First-principles data

Within r²SCAN+rVV10, ordered Mg₀.₇₅Zn₀.₂₅Te [P4̄3m] is found to have an E_form of -0.89 eV atom⁻¹.
Within r²SCAN+rVV10, Cu₂TiS₃ [P2₁/m] is found to have an E_form of -0.85 eV atom⁻¹.
O1-NiO₂ [P3̄m1] was studied in r²SCAN+rVV10, where its E_form equals -0.93 eV atom⁻¹.
A disordered solid solution of Ba₂LaRu₀.₇₅Bi₀.₂₅O₆ [P1̄] was studied in DFT-r2SCAN, where its E_form equals -2.64 eV atom⁻¹.